Calculated properties

According to PBEsol, Ge1 Hf2 Si3 [C2] has a DOS within ~0.2 eV of E_F of 0.306 states/eV per atom.

At the PBEsol level, a (100)-oriented surface of T′-phase lanthanum cuprate (film 7.9 angstroms in thickness) (remark: doubtful) shows a DOS within ~0.2 eV of E_F of 0.397 states/eV per atom.

At the PBE level, the (11-20) surface of delta-WN [P-6m2] (11.5 Å film) shows a DOS within ~0.2 eV of E_F of 0.513 states/eV per atom.

According to PBE, a (101̄0)-oriented surface of Bi1 In2 Te3 [P3̄m1] (film 7.7 angstroms in thickness) (remark: doubtful) has a DOS within ~0.2 eV of E_F of 0.450 states/eV per atom.

According to PBE, a (101)-oriented surface of Hf1 O4 W1 [P4/mmm] (film 8.6 angstroms in thickness) has a DOS within ~0.2 eV of E_F of 0.524 states/eV per atom.

At the LDA level, ThCr2Si2-type Ba122 (remark: doubtful) shows a DOS within ~0.2 eV of E_F of 0.657 states/eV per atom.

According to LDA, the (11-20) surface of L11 PtPd [R-3m] (9.6 Å film) has a DOS within ~0.2 eV of E_F of 1.917 states/eV per atom.

At the PBEsol+D3(BJ) level, Li1 Zn3 [P6₃/mmc] shows a DOS within ~0.2 eV of E_F of 0.246 states/eV per atom.

At the PBEsol level, the (001) surface of Ni2GeSi [P21] (9.2 Å film) shows a DOS within ~0.2 eV of E_F of 0.314 states/eV per atom.

According to LDA, the (100) surface of rutile WO2 [P42/mnm] (12.3 Å film) has a DOS within ~0.2 eV of E_F of 0.325 states/eV per atom.

At the PBE level, HfZrN2 [P4/mmm] shows a DOS within ~0.2 eV of E_F of 0.320 states/eV per atom and a ⟨v_F⟩ of 9.808 10⁵ m/s.

According to LDA, a (112̄0)-oriented surface of C1 In2 O1 [P6̄m2] (film 5.8 angstroms in thickness) (remark: doubtful) has a DOS within ~0.2 eV of E_F of 0.102 states/eV per atom.